First-principles data

Compound, Case, Method, Maximum Cl–W–N valence angle [degrees]
gaseous WCl5(NCMe)⁺, "singlet, cation of: (acetonitrile)pentachlorotungsten", ωB97X-D3(BJ), 180
gaseous WCl3(NH2)⁻, "quartet, anion of: amidotrichlorotungsten", ωB97X-D3(BJ), 141